First-principles data

When monoclinic AlGa5Sb6 (space group Cm, no. 8) is calculated with PBEsol (remark: doubtful: the gap is so narrow that the bands may be inverted), the hole mass (harmonic mean over directions) is 0.042 m_e.